Calculated properties

LDA gives the (110) surface plane of InTa3 [P4/mmm] (thickness t = 7.2 Å) a work function of 4.96 eV.